* V₃Te₄ (space group C2/m): r2SCAN+SOC MAE per unit volume 1.06 MJ/m³, magnetic anisotropy ΔE 0.38 meV per magnetic atom, anisotropy field B_a 5.6 T, magnetic hardness parameter 2.43, BH_max limit 45 kJ/m³
* GaAlSbAs (space group R3m): r2SCAN+rVV10 298 K rms displacement ⟨u_c²⟩^(1/2) of arsenic atoms 0.096 Å, r.m.s. amplitude of thermal vibration of As transverse to the c-axis at T = 298 K 0.095 Å
* diamond cubic Si, Y(Si): r2SCAN with HSE06 band edges (+/0) donor level above the valence band 0.42 eV, donor ionization energy (+/0) 0.73 eV, acceptor ionization energy (0/-) 0.63 eV, (0/-) acceptor level below the conduction band 0.52 eV
* RuSe2 (space group Pa-3), holes: HSE06+SOC peak relaxation-time-normalized power factor at 300 K 38 ×10¹⁰ W/(m K² s), peak relaxation-time-normalized power factor at 600 K 57 ×10¹⁰ W/(m K² s), peak relaxation-time-normalized power factor at 900 K 63 ×10¹⁰ W/(m K² s)
* Ti₃VMn₂ (space group P4/mmm): DFT (r2SCAN) net magnetic moment μ 0.4 Bohr magnetons per atom
* Zr₂VNi₉ (space group P4/mmm): r2SCAN+SOC MAE per unit volume -0.060 MJ/m³, magnetic anisotropy ΔE -0.055 meV per magnetic atom
* Sr3Rh8B6 (space group Fmmm), electrons: r2SCAN+SOC (remark: The undoped crystal's own electrons and holes change the coefficient by 10 μV/K or more up to 10²¹ per cm³ at 300 K, up to 10²¹ at 600 K and up to 10²¹ at 900 K, and the second set's often at heavier doping and lower temperature too. Those values, of which some even have their sign reversed, hang on the overlap, and on giving electrons and holes the same relaxation time. r2SCAN can close a real gap) S (600 K, doping 1e+18 cm⁻³) 3 μV K⁻¹, S (600 K, doping 1e+19 cm⁻³) 3 μV K⁻¹
* CsRbHg2Cl6 (space group C2/c): r2SCAN+rVV10 V_zz(Hg) 25.5 ×10²¹ V/m², asymmetry parameter of the electric field gradient at Hg 0.39, magnitude of the Hg quadrupole coupling constant 239 MHz, highest nuclear quadrupole resonance frequency of mercury 122 MHz
* Sr₄ZnAl (space group P4/mmm): DFT (r2SCAN) net magnetic moment μ 0.0 Bohr magnetons per atom
* C₂H₃AgN₃O₄Re (space group P-1): r2SCAN+rVV10 shifted to the HSE06 gap direct-transition absorption onset at α = 10 × 10⁴ cm⁻¹ 5.43 eV
* I4/mmm Sr2ZnN2(001) on Fm-3m PbSe(100): r2SCAN+rVV10 with HSE06 band edges (remark: this method missed its lab check) valence band offset ΔE_v (positive if lower in PbSe) 0.13 eV, conduction band offset ΔE_c (positive if lower in PbSe) 1.60 eV
* TaMnP (space group Pnma): r2SCAN+SOC orbital contribution to the P magnetic moment with spins oriented along the c axis 0.002 μ_B, m_orb(Ta) for M ∥ a -0.006 μ_B, m_orb(Mn) for M ∥ a 0.077 μ_B, m_orb(P) for M ∥ a 0.001 μ_B
* Sr4PtAg (space group P4/mmm): DFT (r2SCAN) V_zz(Pt) 0.29 ×10²¹ V/m², asymmetry parameter of the electric field gradient at Pt 0.00
* BaZnO₂(10-10) (P3₁21) grown on Bi₂O₂Se(101) (I4/mmm): r2SCAN+rVV10 with HSE06 band edges conduction band offset ΔE_c (positive if lower in Bi₂O₂Se) 2.37 eV
* Sr₂GaNbO₆ (space group I4/m), Pr(Sr), optimal growth conditions for forming the defect: r2SCAN with HSE06 band edges (remark: further charges may be stable) formation energy E_f of the defect with charge 0 for a Fermi level at the top of the valence band 1.03 eV
* Au₂Zn₂Sn (space group P4/mbm): DFT (r2SCAN) V_zz(Au) -14.5 ×10²¹ V/m², asymmetry parameter of the electric field gradient at Au 0.66, magnitude of the Au quadrupole coupling constant 191 MHz, highest nuclear quadrupole resonance frequency of gold 102 MHz
* IrCu2 (space group C2/m): DFT (r2SCAN) V_zz(Ir) 9.27 ×10²¹ V/m², asymmetry parameter of the electric field gradient at Ir 0.83, magnitude of the Ir quadrupole coupling constant 183 MHz, highest nuclear quadrupole resonance frequency of iridium 101 MHz
* Sc₂Se₂S (space group C2/m): DFT (r2SCAN) m_pol (holes) 0.68 m_e
* TaAs(001) (I4₁md) grown on As₂O₅(100) (P2₁2₁2₁): r2SCAN+rVV10 (remark: this method failed a lab check: work of separation) work of separation W_sep 2.77 J/m2
* BaSr₆Ir (space group C2/c): DFT (r2SCAN) magnitude of the Ir quadrupole coupling constant 57.4 MHz, highest nuclear quadrupole resonance frequency of iridium 31.1 MHz
* AgCuMgF₆ (space group P-31c), absolute temperature 300 K: DFT (r2SCAN) cutoff frequency for 50% of the phonon heat transport in 100 nm grains 63 cm^-1, cutoff frequency for 90% of the phonon heat transport in 100 nm grains 222 cm^-1
* rhombohedral LaAlO₃ (space group R-3c), Mg(Al): hybrid DFT (HSE06) (remark: shallow levels aren't counted) maximum stable charge 2 e, most negative thermodynamically stable charge state -1 e
* ordered Mg₀.₂Zn₀.₈O (space group P3m1), p-type carriers: r2SCAN+SOC maximum PF/τ at 300 K with a Seebeck coefficient of at least 100 μV/K in magnitude 4.7 ×10¹⁰ W/(m K² s)
* pyrochlore Ca₂Ir₂O₇: DFT (r2SCAN) V_zz(Ir) -20.5 ×10²¹ V/m², asymmetry parameter of the electric field gradient at Ir 0.00